First-principles data

* O vacancy near the o-Hf₀.₅Zr₀.₅O₂(100)/a-SiO₂ interface, 1.9 Å deep in a-SiO₂, measured from interface 1: TASK (remark: one site in one model; shallow levels aren't counted; the defect moves or rebonds away from this site; a nearby site is lower; a lower state of another sort isn't counted) lowest-energy charge state with the Fermi level at the valence-band maximum of orthorhombic Hf₀.₅Zr₀.₅O₂ 2 e, lowest-energy charge state with the Fermi level at the conduction-band minimum of orthorhombic Hf₀.₅Zr₀.₅O₂ 0.00 e